ωB97M-V//r²SCAN+rVV10 gives SiH2I2/α-quartz SiO2(0001), geminal silanol density 9.7 nm⁻² (molecular adsorption, coverage 0.70 nm⁻²) (remark: the same calculation in r2SCAN+rVV10 missed its lab check) an adsorption energy E_ads (negative = exothermic) of -0.50 eV.
vdW-DF2 predicts that enol-Hacac/Co(0001) (clean surface) (molecular adsorption, coverage 1.19 nm⁻²) (remark: the same calculation in r2SCAN+rVV10 missed its lab check) has an adsorption energy E_ads (negative = exothermic) of -0.11 eV.
rev-vdW-DF2 gives the CF3 adsorption complex on clean Ir(111) (molecular adsorption, coverage 0.98 nm⁻²) (remark: the same calculation in r2SCAN+rVV10 missed its lab check) an adsorption energy E_ads (negative = exothermic) of -2.34 eV.
rev-vdW-DF2 predicts that EtCOOH adsorbed on bare CoSi2(111), ending in a Si-Co-Si trilayer (molecular adsorption, coverage 0.91 nm⁻²) (remark: not checked against measurements; at best metastable, as a reacted form is lower in r2SCAN+rVV10) has an adsorption energy E_ads (negative = exothermic) of -0.88 eV.
RPBE-D3//r²SCAN+rVV10 gives acetic acid adsorbed on amorphous Al2O3 with 7.2 F per nm² (molecular adsorption, coverage 0.90 nm⁻²) (remark: not checked against measurements; one small patch, and a learned potential made the glass; the surface is metastable, as it has a lower form) an adsorption energy E_ads (negative = exothermic) of -1.53 eV.
r²SCAN+rVV10//rev-vdW-DF2 gives cyclo[C(CHCH2)CHCHCHCHCH] adsorbed on Ru(0001) precovered with 2.0 CN per nm² (1.02 nm² cell) (remark: the same calculation in rev-vdW-DF2 missed its lab check on clean surfaces) an E_ads (negative if bound) of -4.50 eV and a ΔE_ads relative to the clean surface (positive = weaker adsorption) of -0.19 eV.
RPA@PBEsol//r²SCAN+rVV10 gives SiH4 on fluorinated wurtzite ZnO(10-10) with 11.9 F/nm² (molecular adsorption, coverage 0.75 nm⁻²) (remark: not checked against measurements; the surface is metastable, as it has a lower form) an adsorption energy E_ads (negative = exothermic) of -0.15 eV.
rev-vdW-DF2//r²SCAN+rVV10 predicts that 2,4-pentanedione (enol form) adsorbed on the bare (110) surface of In0.5Ga0.5As (molecular adsorption, coverage 0.69 nm⁻²) (remark: the same calculation in r2SCAN+rVV10 missed its lab check; the alloy is an ordered stand-in) has an adsorption energy E_ads (negative = exothermic) of -0.83 eV.
RPBE-D3//r²SCAN+rVV10 gives AlMe2Cl adsorbed on fluorinated MgO(111), with 13.1 bridging F per nm² (molecular adsorption, coverage 1.09 nm⁻²) (remark: not checked against measurements; counts from the monomer, though the vapour can be largely dimers) an adsorption energy E_ads (negative = exothermic) of -0.51 eV.
RPA+rSE@PBEsol//r²SCAN+rVV10 predicts that H2O on clean β-Ga2O3(010) (molecular adsorption, coverage 0.73 nm⁻²) (remark: the surface is metastable, as it has a lower form) has an adsorption energy E_ads (negative = exothermic) of -1.58 eV.
rev-vdW-DF2 gives phenol adsorbed on bare RuAl(110) (molecular adsorption, coverage 1.00 nm⁻²) (remark: the same calculation in r2SCAN+rVV10 missed its lab check) an adsorption energy E_ads (negative = exothermic) of -1.65 eV.
rev-vdW-DF2//r²SCAN+rVV10 gives ClF3 adsorption on chlorinated rutile-phase TiO2(110) (2.6 Cl_t and 2.6 Cl_br per nm²) (molecular adsorption, coverage 0.87 nm⁻²) (remark: not checked against measurements; depends on the slab's thickness; at best metastable, as a reacted form is lower in r2SCAN+rVV10) an adsorption energy E_ads (negative = exothermic) of -1.00 eV.
rev-vdW-DF2 gives MoOI on Mo(110) (remark: this method missed its lab check) an E_ads (negative if bound) of -6.57 eV and a formation energy referenced to solid Mo and gas-phase HI, H2O and H2 of -3.14 eV.
RPBE-D3//r²SCAN+rVV10 gives tBuCOOH adsorbed on bare Cu2O(111) (molecular adsorption, coverage 0.81 nm⁻²) an adsorption energy E_ads (negative = exothermic) of -1.52 eV.
rev-vdW-DF2//r²SCAN+rVV10 predicts that adsorbed AlCl3 on unpassivated Si(100) with a p(2×2) buckled-dimer reconstruction (molecular adsorption, coverage 0.85 nm⁻²) (remark: the same calculation in r2SCAN+rVV10 missed its lab check; counts from the monomer, though the vapour can be largely dimers) has an adsorption energy E_ads (negative = exothermic) of -2.06 eV.
r²SCAN+rVV10 predicts that SiH3(NMe2) adsorbed on amorphous Si3N4 with 4.3 NH2 and 4.3 NH per nm² (molecular adsorption, coverage 0.86 nm⁻²) (remark: not checked against measurements; one small patch, and a learned potential made the glass; the surface is metastable, as it has a lower form) has an adsorption energy E_ads (negative = exothermic) of -0.59 eV.